Computed values

Calculations on the reaction CoCp(CO)2 → C7H4CoO2* + H* (by C-H scission; CoCp(CO)2 = dicarbonyl(cyclopentadienyl)cobalt) at a full inhibitor layer of bis(dimethylamino)dimethylsilane (bound by SiMe2(NMe2)2 → SiC6H17N2* + ½ H2; 1.9 per nm²) on clean (0001) surface of ruthenium (1.57 nm² cell) with r²SCAN+rVV10 (remark: not checked against measurements; no path to this product was searched; the inhibitors move aside, over an unknown barrier) yield a ΔE, separated reactants → adsorbed products of -2.82 eV.
With RPBE//rev-vdW-DF2, we obtain for CH₂CH(CH)O(ads) → CH₂CH(C)O(ads) + H(ads) on the Mo(111) surface (remark: not checked against measurements) a reaction energy with each species adsorbed separately of -0.61 eV.